Relaxed structures from a DFT study of Zr in place of Hf at the 180° domain wall on (010) in polar orthorhombic (Pca21) Hf0.5Zr0.5O2

They can include metastable forms and reference structures, such as a clean host or a free molecule. Learned potentials proposed many of the starting structures, and made any amorphous part.

The defect with the wall at one place (Hf43O176Zr45), relaxed in r2SCAN+rVV10:
264
Lattice="5.1317 5.1459 0 -5.1317 5.1459 0 -0.1282 0.0544 54.5146" pbc="T T T"
O -3.851 6.203 0.004
O 1.28 6.203 0.004
Hf 0.052 2.508 1.171
Zr -2.476 5.226 1.192
Zr 2.655 5.226 1.193
Hf 0.052 7.654 1.171
O -0.749 0.789 2.206
O 1.815 1.908 2.167
O -0.749 5.935 2.206
O 1.815 7.054 2.167
O -0.875 3.4 2.728
O -0.875 8.547 2.727
O -3.442 4.444 2.775
O 1.69 4.444 2.776
Zr -2.603 2.744 3.806
Zr 2.529 2.744 3.806
Hf -0.038 5.021 3.824
Hf -0.038 10.167 3.824
O -1.293 1.401 4.769
O -3.875 6.37 4.765
O 1.257 6.371 4.765
O -1.293 6.547 4.769
O 1.26 3.811 5.165
O -1.288 3.959 5.162
O 3.844 3.959 5.162
O 1.26 8.957 5.164
Hf -0.019 2.436 6.111
Zr -2.584 5.329 6.117
Zr 2.548 5.329 6.118
Hf -0.019 7.582 6.111
O -0.709 0.714 7.087
O 1.845 1.951 7.062
O -0.709 5.859 7.087
O 1.845 7.096 7.062
O -0.719 3.288 7.793
O -3.296 4.523 7.818
O 1.836 4.523 7.818
O -0.719 8.435 7.793
Zr -2.595 2.762 8.766
Zr 2.536 2.762 8.766
Hf -0.03 5.004 8.774
Hf -0.03 10.15 8.774
O -1.301 1.375 9.696
O -3.883 6.396 9.694
O 1.249 6.396 9.694
O -1.301 6.521 9.696
O 1.249 3.823 10.129
O -1.3 3.947 10.127
O 3.831 3.947 10.127
O 1.249 8.969 10.129
Hf -0.03 2.431 11.049
Hf -0.03 7.577 11.049
Zr -2.595 5.335 11.057
Zr 2.537 5.335 11.057
O -0.715 0.713 12.027
O 1.839 1.952 12.002
O -0.715 5.859 12.027
O 1.839 7.098 12.002
O -0.708 3.285 12.738
O -0.708 8.43 12.738
O -3.286 4.527 12.763
O 1.846 4.526 12.763
Zr -2.588 2.759 13.705
Zr 2.543 2.759 13.705
Hf -0.023 5.007 13.713
Hf -0.023 10.153 13.712
O -3.877 6.389 14.649
O 1.255 6.389 14.65
O -1.294 1.382 14.652
O -1.294 6.528 14.653
O 1.254 3.807 15.062
O -1.295 3.965 15.059
O 3.836 3.964 15.059
O 1.254 8.953 15.062
Hf -0.036 2.444 15.998
Zr -2.6 5.323 16.009
Zr 2.532 5.323 16.008
Hf -0.036 7.59 15.998
O 1.748 1.899 17.007
O -0.814 5.93 17.047
O 4.319 5.928 17.044
O 1.747 7.045 17.008
O -0.735 3.341 17.64
O -0.734 8.486 17.641
O -3.309 4.485 17.669
O 1.821 4.485 17.669
Zr -2.52 2.703 18.635
Zr 2.613 2.703 18.634
Hf 0.035 5.057 18.648
Hf 0.034 10.204 18.649
O -1.2 1.47 19.738
O -3.781 6.296 19.728
O 1.348 6.297 19.73
O -1.202 6.614 19.743
O 1.254 3.664 19.899
O -1.297 4.093 19.908
O 3.834 4.094 19.906
O 1.253 8.81 19.9
Hf -0.063 2.586 21.06
Zr -2.629 5.191 21.057
Zr 2.498 5.185 21.058
Hf -0.061 7.728 21.061
O 1.221 1.546 22.297
O -1.323 3.62 22.313
O -3.902 4.146 22.305
O 1.221 4.154 22.305
O -1.337 6.227 22.312
O 3.788 6.235 22.303
O 1.213 6.688 22.305
O -1.332 8.763 22.306
Zr -0.055 0.041 23.552
Hf -0.054 5.184 23.552
Zr -2.614 7.729 23.555
Zr 2.517 7.731 23.552
O 1.176 3.675 24.705
O -1.373 4.104 24.715
O 3.752 4.098 24.717
O 1.184 8.816 24.713
O -1.465 1.473 24.884
O -4.037 6.306 24.879
O 1.088 6.298 24.872
O -1.46 6.616 24.881
Hf -0.151 2.711 25.966
Zr -2.727 5.064 25.981
Zr 2.4 5.065 25.98
Hf -0.15 7.854 25.966
O -1.938 3.283 26.948
O -1.939 8.428 26.948
O 0.617 4.427 26.975
O 0.616 9.574 26.973
O 0.695 1.84 27.571
O -1.863 5.869 27.607
O 3.267 5.869 27.607
O 0.698 6.984 27.569
Hf -0.081 0.177 28.617
Hf -0.081 5.324 28.618
Zr -2.649 7.591 28.606
Zr 2.484 7.59 28.607
O 1.179 3.804 29.556
O -1.371 3.96 29.553
O 3.761 3.961 29.553
O 1.178 8.949 29.555
O -1.372 1.378 29.966
O -3.955 6.386 29.963
O 1.177 6.386 29.963
O -1.372 6.525 29.966
Hf -0.094 2.76 30.902
Zr -2.661 5.009 30.909
Zr 2.471 5.009 30.91
Hf -0.094 7.907 30.902
O -1.964 3.24 31.851
O 0.59 4.484 31.876
O -1.964 8.387 31.851
O 0.59 9.63 31.876
O 0.597 1.91 32.589
O -1.957 5.815 32.614
O 3.175 5.815 32.614
O 0.597 7.055 32.589
Hf -0.086 0.192 33.566
Hf -0.086 5.337 33.566
Zr -2.652 7.578 33.558
Zr 2.48 7.578 33.558
O 1.186 3.822 34.486
O -1.364 3.943 34.483
O 3.768 3.943 34.483
O 1.186 8.968 34.486
O -1.364 1.369 34.923
O -3.946 6.396 34.92
O 1.185 6.396 34.92
O -1.364 6.515 34.923
Hf -0.087 2.766 35.839
Zr -2.653 5.004 35.847
Zr 2.479 5.004 35.847
Hf -0.087 7.912 35.839
O -1.966 3.237 36.785
O 0.588 4.489 36.81
O -1.966 8.383 36.785
O 0.588 9.635 36.811
O 0.588 1.916 37.534
O 0.588 7.062 37.534
O -1.966 5.81 37.56
O 3.165 5.81 37.559
Hf -0.086 0.193 38.505
Hf -0.086 5.339 38.505
Zr -2.652 7.577 38.498
Zr 2.48 7.577 38.498
O 1.187 3.824 39.423
O -1.363 3.941 39.42
O 3.769 3.941 39.42
O 1.187 8.97 39.423
O -1.363 1.368 39.863
O -3.945 6.397 39.86
O 1.187 6.397 39.86
O -1.363 6.514 39.863
Hf -0.086 2.766 40.777
Zr -2.652 5.004 40.785
Zr 2.48 5.004 40.785
Hf -0.086 7.912 40.777
O -1.965 3.238 41.723
O 0.588 4.489 41.748
O -1.965 8.384 41.723
O 0.588 9.635 41.748
O 0.587 1.916 42.472
O -1.967 5.81 42.497
O 3.165 5.81 42.497
O 0.587 7.062 42.472
Hf -0.087 0.193 43.443
Hf -0.087 5.339 43.443
Zr -2.653 7.578 43.435
Zr 2.479 7.578 43.435
O 1.186 3.823 44.363
O -1.364 3.943 44.36
O 3.767 3.943 44.36
O 1.185 8.969 44.363
O -1.364 1.371 44.799
O -3.946 6.395 44.796
O 1.186 6.395 44.796
O -1.364 6.517 44.799
Hf -0.085 2.764 45.716
Zr -2.651 5.006 45.724
Zr 2.48 5.006 45.724
Hf -0.085 7.91 45.716
O -1.953 3.245 46.671
O -4.53 4.481 46.696
O 0.602 4.481 46.697
O -1.952 8.391 46.671
O 0.591 1.91 47.404
O -1.963 5.816 47.43
O 3.169 5.816 47.43
O 0.591 7.056 47.404
Hf -0.098 0.186 48.379
Hf -0.097 5.332 48.379
Zr -2.664 7.584 48.372
Zr 2.468 7.584 48.372
O 1.172 3.81 49.328
O -1.376 3.957 49.325
O 3.756 3.957 49.325
O 1.172 8.956 49.328
O -1.373 1.397 49.726
O -3.955 6.367 49.721
O 1.177 6.367 49.721
O -1.373 6.543 49.726
Hf -0.078 2.747 50.665
Zr -2.645 5.024 50.683
Zr 2.487 5.024 50.683
Hf -0.078 7.893 50.665
O -1.806 3.324 51.714
O -1.806 8.47 51.714
O -4.373 4.368 51.762
O 0.759 4.368 51.762
O 0.631 1.833 52.284
O -1.932 5.859 52.323
O 3.2 5.859 52.323
O 0.631 6.979 52.284
Hf -0.169 0.114 53.318
Hf -0.169 5.26 53.318
Zr -2.772 7.687 53.297
Zr 2.359 7.687 53.296
O -1.397 1.564 54.486
O 1.151 3.784 54.497
O -1.396 4.038 54.507
O 3.736 4.038 54.507
O -1.397 6.71 54.486
O 1.151 8.93 54.497

The defect with the wall at one place (Hf43O176Zr45), relaxed in r2SCAN+rVV10:
264
Lattice="5.1317 5.1459 0 -5.1317 5.1459 0 -0.1282 0.0544 54.5146" pbc="T T T"
O -1.31 3.983 0.002
O 3.821 3.983 0.002
O -3.895 6.202 0.013
O 1.236 6.202 0.013
Hf 0.008 2.507 1.18
Zr -2.52 5.225 1.201
Zr 2.611 5.226 1.202
Hf 0.008 7.653 1.18
O 1.771 1.907 2.176
O -0.792 5.933 2.214
O 4.34 5.933 2.214
O 1.771 7.053 2.176
O -0.919 3.398 2.737
O -0.919 8.544 2.737
O -3.486 4.443 2.784
O 1.646 4.443 2.785
Zr -2.647 2.743 3.815
Zr 2.484 2.743 3.815
Hf -0.083 5.02 3.833
Hf -0.083 10.166 3.833
O -1.338 1.399 4.778
O -3.92 6.369 4.773
O 1.212 6.369 4.773
O -1.338 6.545 4.778
O 1.215 3.81 5.174
O -1.333 3.957 5.171
O 3.799 3.957 5.171
O 1.215 8.956 5.173
Hf -0.064 2.434 6.12
Zr -2.629 5.328 6.126
Zr 2.503 5.328 6.126
Hf -0.064 7.58 6.12
O 1.801 1.95 7.07
O -0.753 5.857 7.095
O 4.378 5.857 7.095
O 1.801 7.096 7.07
O -0.764 3.286 7.802
O -3.341 4.522 7.827
O 1.791 4.522 7.827
O -0.764 8.432 7.802
Zr -2.642 2.761 8.774
Zr 2.49 2.76 8.774
Hf -0.076 5.002 8.783
Hf -0.077 10.148 8.782
O 1.202 1.25 9.7
O -1.348 1.372 9.703
O 1.202 6.395 9.7
O -1.348 6.518 9.703
O 1.203 3.823 10.139
O -1.347 3.944 10.136
O 3.784 3.944 10.136
O 1.202 8.969 10.139
Hf -0.075 2.428 11.056
Zr -2.641 5.335 11.064
Zr 2.491 5.335 11.064
Hf -0.075 7.574 11.056
O 1.803 1.955 12.003
O -0.751 5.851 12.028
O 4.381 5.851 12.028
O 1.803 7.101 12.003
O -0.751 3.278 12.75
O -3.329 4.529 12.776
O 1.803 4.529 12.776
O -0.751 8.424 12.75
Zr -2.642 2.762 13.714
Zr 2.49 2.762 13.714
Hf -0.077 5 13.722
Hf -0.076 10.146 13.721
O -1.349 1.37 14.641
O -3.931 6.397 14.638
O 1.201 6.397 14.639
O -1.349 6.516 14.641
O 1.201 3.823 15.078
O -1.349 3.944 15.075
O 3.783 3.943 15.075
O 1.201 8.969 15.079
Hf -0.078 2.428 15.994
Zr -2.644 5.334 16.003
Zr 2.488 5.334 16.002
Hf -0.078 7.574 15.994
O 1.793 1.951 16.947
O 1.794 7.097 16.946
O -0.762 5.857 16.973
O 4.371 5.855 16.972
O -0.755 3.281 17.684
O -3.331 4.526 17.711
O 1.8 4.525 17.71
O -0.753 8.427 17.685
Zr -2.636 2.757 18.651
Zr 2.497 2.757 18.65
Hf -0.071 5.004 18.657
Hf -0.07 10.151 18.659
O -1.342 1.379 19.595
O -3.924 6.388 19.598
O 1.206 6.387 19.593
O -1.342 6.524 19.599
O 1.206 3.802 20.007
O -1.342 3.961 20.005
O 3.788 3.962 20.004
O 1.207 8.951 20.01
Hf -0.084 2.442 20.943
Hf -0.082 7.586 20.944
Zr -2.645 5.321 20.954
Zr 2.479 5.32 20.952
O 1.682 1.879 21.972
O -0.862 5.925 21.992
O 4.253 5.93 21.988
O 1.694 7.037 21.957
O -0.774 3.334 22.59
O -3.338 4.469 22.615
O 1.776 4.474 22.61
O -0.787 8.481 22.58
Zr -2.558 2.696 23.584
Zr 2.573 2.7 23.584
Hf -0.006 5.055 23.596
Zr -0.001 10.215 23.591
O -1.245 1.474 24.706
O -3.814 6.299 24.696
O 1.312 6.29 24.675
O -1.236 6.614 24.688
O 1.217 3.663 24.848
O -1.332 4.094 24.856
O 3.796 4.09 24.856
O 1.225 8.803 24.855
Hf -0.095 2.587 26.016
Zr -2.666 5.18 26.013
Zr 2.464 5.188 26.008
Hf -0.1 7.729 26.009
O 1.183 6.688 27.249
O 1.179 1.542 27.26
O -1.369 3.616 27.26
O -3.952 4.152 27.257
O 1.178 4.152 27.252
O -1.37 6.226 27.26
O 3.759 6.225 27.266
O -1.368 8.762 27.257
Hf -0.09 5.184 28.501
Hf 5.043 5.185 28.503
Zr -2.651 7.728 28.503
Zr 2.479 7.726 28.504
O 1.144 3.675 29.654
O -1.407 4.105 29.662
O 3.724 4.105 29.662
O 1.144 8.82 29.656
O 1.049 1.154 29.824
O -1.502 1.473 29.835
O 1.051 6.3 29.818
O -1.5 6.618 29.832
Hf -0.187 2.711 30.913
Zr -2.765 5.065 30.927
Zr 2.366 5.066 30.927
Hf -0.188 7.857 30.913
O -1.975 3.284 31.894
O 3.156 3.283 31.893
O 0.581 4.429 31.921
O 0.581 9.574 31.922
O 0.659 1.84 32.518
O 0.661 6.985 32.516
O -1.901 5.869 32.555
O 3.23 5.868 32.556
Hf -0.118 0.178 33.565
Hf -0.118 5.324 33.564
Zr -2.685 7.591 33.553
Zr 2.447 7.591 33.553
O 1.142 3.804 34.503
O -1.407 3.961 34.499
O 3.724 3.96 34.499
O 1.142 8.95 34.503
O -1.408 1.379 34.913
O -3.991 6.387 34.91
O 1.14 6.387 34.91
O -1.408 6.525 34.913
Hf -0.131 2.761 35.849
Hf -0.131 7.907 35.849
Zr -2.697 5.009 35.856
Zr 2.434 5.009 35.856
O -2.001 3.24 36.798
O 0.553 4.484 36.823
O -2.001 8.386 36.798
O 0.553 9.63 36.823
O 0.559 1.91 37.536
O 0.559 7.055 37.536
O -1.995 5.814 37.561
O 3.137 5.814 37.561
Hf -0.124 0.191 38.513
Hf -0.124 5.337 38.513
Zr -2.69 7.578 38.505
Zr 2.442 7.578 38.505
O 1.148 3.822 39.433
O -1.402 3.942 39.429
O 3.73 3.942 39.429
O 1.147 8.968 39.433
O -1.402 1.369 39.87
O -3.985 6.396 39.867
O 1.147 6.396 39.867
O -1.403 6.514 39.87
Hf -0.125 2.765 40.786
Zr -2.691 5.004 40.793
Zr 2.441 5.004 40.793
Hf -0.125 7.911 40.786
O -2.004 3.237 41.732
O -2.005 8.383 41.732
O 0.549 4.488 41.758
O 0.549 9.634 41.758
O 0.548 1.915 42.48
O -2.005 5.81 42.506
O 3.126 5.81 42.506
O 0.549 7.061 42.48
Zr -2.693 7.577 43.444
Zr 2.439 7.577 43.443
Hf -0.127 0.192 43.451
Hf -0.127 5.338 43.451
O 1.145 3.822 44.372
O -1.404 3.942 44.369
O 3.727 3.942 44.369
O 1.145 8.968 44.372
O -1.405 1.37 44.808
O -3.987 6.394 44.805
O 1.145 6.394 44.805
O -1.405 6.516 44.808
Hf -0.126 2.764 45.725
Zr -2.692 5.005 45.733
Zr 2.44 5.005 45.733
Hf -0.126 7.91 45.725
O -1.993 3.244 46.681
O 0.562 4.479 46.706
O -1.993 8.39 46.681
O 0.562 9.625 46.706
O 0.55 1.909 47.413
O -2.004 5.816 47.438
O 3.128 5.816 47.438
O 0.55 7.055 47.413
Hf -0.139 0.185 48.387
Hf -0.139 5.331 48.388
Zr -2.706 7.584 48.381
Zr 2.426 7.584 48.381
O 1.13 3.809 49.337
O -1.418 3.956 49.334
O 3.714 3.956 49.335
O 1.13 8.955 49.337
O -1.415 1.397 49.735
O -3.997 6.366 49.73
O 1.135 6.366 49.73
O -1.415 6.543 49.735
Hf -0.12 2.746 50.674
Zr -2.687 5.023 50.692
Zr 2.445 5.023 50.692
Hf -0.12 7.892 50.674
O -1.846 3.325 51.725
O -1.846 8.471 51.725
O -4.413 4.365 51.773
O 0.719 4.365 51.773
O 0.59 1.831 52.292
O -1.973 5.86 52.331
O 3.158 5.86 52.331
O 0.59 6.977 52.292
Zr 2.316 2.541 53.305
Hf -0.212 5.258 53.327
Hf 4.919 5.258 53.327
Zr 2.316 7.687 53.305
O -1.441 1.563 54.494
O 1.108 3.783 54.506
O -1.441 6.709 54.494
O 1.108 8.929 54.506

The defect with the wall at one place (Hf43O176Zr45), relaxed in r2SCAN+rVV10:
264
Lattice="5.1317 5.1459 0 -5.1317 5.1459 0 -0.1282 0.0544 54.5146" pbc="T T T"
O -1.31 3.983 0.002
O 3.821 3.983 0.002
O -3.894 6.203 0.013
O 1.237 6.203 0.013
Hf 0.009 2.507 1.18
Zr -2.52 5.226 1.201
Zr 2.612 5.226 1.202
Hf 0.009 7.653 1.18
O 1.772 1.907 2.176
O -0.791 5.934 2.214
O 4.34 5.934 2.214
O 1.772 7.053 2.175
O -0.918 3.399 2.737
O -0.918 8.545 2.737
O -3.485 4.443 2.784
O 1.647 4.444 2.785
Zr -2.646 2.743 3.815
Zr 2.485 2.743 3.815
Hf -0.082 5.02 3.833
Hf -0.082 10.166 3.833
O -1.337 1.4 4.777
O -3.919 6.37 4.773
O 1.213 6.37 4.773
O -1.337 6.546 4.778
O 1.216 3.811 5.174
O -1.332 3.958 5.171
O 3.8 3.958 5.171
O 1.216 8.956 5.173
Hf -0.063 2.435 6.119
Zr -2.628 5.329 6.126
Zr 2.504 5.329 6.126
Hf -0.063 7.581 6.12
O 1.802 1.951 7.07
O -0.752 5.858 7.095
O 4.38 5.858 7.095
O 1.802 7.097 7.069
O -0.763 3.287 7.802
O -3.34 4.523 7.827
O 1.792 4.523 7.827
O -0.763 8.433 7.802
Zr -2.64 2.762 8.774
Zr 2.491 2.762 8.774
Hf -0.075 5.003 8.782
Hf -0.075 10.149 8.782
O 1.204 1.251 9.7
O -1.346 1.373 9.703
O 1.204 6.397 9.7
O -1.346 6.519 9.703
O 1.204 3.825 10.139
O -1.346 3.945 10.136
O 3.786 3.945 10.136
O 1.204 8.971 10.139
Hf -0.074 2.429 11.056
Zr -2.639 5.336 11.063
Zr 2.492 5.336 11.063
Hf -0.074 7.575 11.056
O 1.806 1.957 12.002
O -0.748 5.852 12.027
O 4.384 5.852 12.027
O 1.806 7.103 12.002
O -0.749 3.279 12.75
O -3.327 4.531 12.776
O 1.805 4.531 12.776
O -0.749 8.425 12.751
Zr -2.641 2.764 13.714
Zr 2.491 2.764 13.714
Hf -0.075 5.002 13.722
Hf -0.075 10.148 13.721
O 1.202 1.254 14.636
O -1.348 1.371 14.639
O 1.202 6.4 14.636
O -1.348 6.516 14.639
O 1.202 3.827 15.079
O -1.348 3.944 15.076
O 3.784 3.943 15.076
O 1.202 8.973 15.079
Hf -0.076 2.429 15.993
Zr -2.641 5.337 16.001
Zr 2.491 5.337 16
Hf -0.076 7.575 15.993
O 1.805 1.959 16.938
O 1.805 7.104 16.939
O -0.75 5.853 16.964
O 4.383 5.851 16.964
O -0.749 3.279 17.688
O -3.326 4.532 17.714
O 1.805 4.532 17.714
O -0.748 8.425 17.689
Zr -2.642 2.764 18.651
Zr 2.491 2.764 18.651
Hf -0.076 5.002 18.657
Hf -0.076 10.149 18.66
O -1.349 1.372 19.575
O -3.93 6.401 19.576
O 1.201 6.4 19.574
O -1.348 6.517 19.578
O 1.202 3.825 20.016
O -1.347 3.945 20.013
O 3.783 3.945 20.013
O 1.202 8.972 20.018
Hf -0.077 2.433 20.93
Zr -2.64 5.337 20.939
Zr 2.486 5.336 20.938
Hf -0.075 7.574 20.931
O 1.788 1.947 21.891
O -0.755 5.853 21.907
O 4.365 5.857 21.901
O 1.794 7.097 21.886
O -0.743 3.277 22.627
O -3.31 4.522 22.649
O 1.808 4.526 22.65
O -0.755 8.421 22.621
Zr -2.63 2.759 23.593
Zr 2.5 2.757 23.594
Hf -0.064 5.006 23.598
Zr -0.069 10.159 23.594
O -3.912 6.393 24.547
O 1.213 6.388 24.537
O -1.334 6.526 24.538
O -1.34 1.389 24.551
O -1.334 3.966 24.946
O 1.212 3.809 24.95
O 3.791 3.958 24.952
O 1.219 8.949 24.955
Hf -0.075 2.447 25.89
Zr -2.639 5.321 25.9
Zr 2.49 5.324 25.899
Hf -0.076 7.589 25.886
O 1.704 1.897 26.903
O -0.855 5.93 26.936
O 4.275 5.93 26.937
O 1.703 7.041 26.901
O -0.777 3.342 27.531
O -0.774 8.486 27.53
O -3.35 4.483 27.559
O 1.78 4.483 27.558
Zr -2.559 2.701 28.525
Zr 2.574 2.702 28.525
Hf -0.005 5.058 28.539
Hf -0.005 10.203 28.538
O -1.242 1.469 29.632
O -3.823 6.295 29.622
O 1.309 6.295 29.621
O -1.242 6.614 29.633
O 1.216 3.663 29.789
O -1.335 4.094 29.798
O 3.797 4.094 29.797
O 1.216 8.808 29.79
Zr -2.672 5.186 30.948
Zr 2.461 5.186 30.948
Hf -0.101 2.584 30.95
Hf -0.101 7.73 30.951
O 1.179 1.543 32.192
O -1.37 3.615 32.198
O -3.955 4.152 32.193
O 1.177 4.152 32.193
O -1.374 6.225 32.2
O 3.758 6.225 32.2
O 1.179 6.689 32.191
O -1.37 8.762 32.198
Hf -0.093 5.184 33.439
Hf 5.039 5.184 33.439
Zr -2.654 7.728 33.442
Zr 2.477 7.728 33.442
O 1.141 3.675 34.593
O -1.41 4.106 34.601
O 3.721 4.106 34.601
O 1.141 8.82 34.593
O -1.504 1.473 34.771
O -4.085 6.3 34.759
O 1.046 6.3 34.758
O -1.504 6.618 34.771
Hf -0.19 2.711 35.851
Zr -2.769 5.066 35.865
Zr 2.363 5.066 35.865
Hf -0.19 7.857 35.851
O -1.978 3.283 36.832
O -1.978 8.429 36.832
O 0.579 4.428 36.86
O 0.579 9.574 36.86
O 0.657 1.839 37.455
O -1.904 5.869 37.494
O 3.228 5.869 37.493
O 0.657 6.985 37.454
Hf -0.121 0.178 38.502
Hf -0.121 5.324 38.502
Zr -2.688 7.591 38.491
Zr 2.443 7.591 38.491
O 1.139 3.804 39.441
O -1.41 3.961 39.438
O 3.721 3.961 39.438
O 1.139 8.95 39.441
O -3.995 6.386 39.848
O 1.137 6.386 39.848
O -1.412 1.379 39.851
O -1.412 6.525 39.851
Hf -0.134 2.76 40.787
Zr -2.7 5.009 40.794
Zr 2.431 5.009 40.794
Hf -0.134 7.907 40.787
O -2.003 3.241 41.736
O -2.003 8.387 41.736
O 0.551 4.483 41.762
O 0.551 9.629 41.762
O 0.557 1.909 42.473
O -1.997 5.815 42.498
O 3.134 5.815 42.498
O 0.557 7.055 42.473
Zr -2.694 7.579 43.443
Zr 2.438 7.579 43.442
Hf -0.127 0.191 43.451
Hf -0.128 5.337 43.45
O 1.143 3.821 44.373
O -1.406 3.944 44.37
O 3.725 3.944 44.37
O 1.143 8.967 44.373
O -1.406 1.371 44.806
O -3.988 6.393 44.803
O 1.143 6.393 44.803
O -1.406 6.518 44.806
Hf -0.127 2.763 45.725
Zr -2.693 5.006 45.733
Zr 2.438 5.006 45.733
Hf -0.127 7.909 45.725
O -1.993 3.245 46.681
O 0.561 4.479 46.706
O -1.993 8.391 46.681
O 0.561 9.625 46.706
O 0.551 1.908 47.412
O -2.003 5.816 47.438
O 3.128 5.816 47.438
O 0.551 7.054 47.412
Hf -0.139 0.185 48.388
Hf -0.139 5.331 48.388
Zr -2.706 7.584 48.381
Zr 2.426 7.584 48.381
O 1.13 3.809 49.337
O -1.418 3.957 49.335
O 3.713 3.957 49.335
O 1.13 8.955 49.337
O -1.415 1.397 49.734
O -3.997 6.366 49.73
O 1.135 6.366 49.73
O -1.415 6.543 49.734
Hf -0.12 2.746 50.675
Zr -2.687 5.024 50.692
Zr 2.445 5.024 50.692
Hf -0.12 7.892 50.675
O -1.845 3.325 51.725
O -1.845 8.472 51.726
O -4.412 4.365 51.773
O 0.72 4.365 51.773
O 0.591 1.831 52.292
O -1.972 5.861 52.331
O 3.159 5.861 52.331
O 0.591 6.976 52.292
Zr 2.317 2.541 53.305
Hf -0.212 5.259 53.327
Hf 4.92 5.259 53.327
Zr 2.316 7.687 53.305
O -1.44 1.564 54.494
O 1.108 3.783 54.506
O -1.44 6.71 54.494
O 1.108 8.929 54.506
